Calculated properties

| formula | system | theory | remark | core-level S 2p3/2 binding-energy shift (relative to S bonded to H and C in gaseous BuSH, after adding the adsorbate-free surface's work function) [eV] | initial-state part of the S 2p3/2 shift (relative to S bonded to H and C in gaseous BuSH, after adding the adsorbate-free surface's work function) [eV] | final-state (screening) part of the S 2p3/2 shift (relative to S bonded to H and C in gaseous BuSH, after adding the adsorbate-free surface's work function) [eV] |
|---|---|---|---|---|---|---|
| bare (110) face of NiAl | S atom (bonded to H and C, and to Ni of the surface) of intact adsorbed BuSH, coverage 1.08 per nm² | r²SCAN ΔSCF on r²SCAN+rVV10 geometries | not checked against measurements | -0.57 | 2.36 | -2.93 |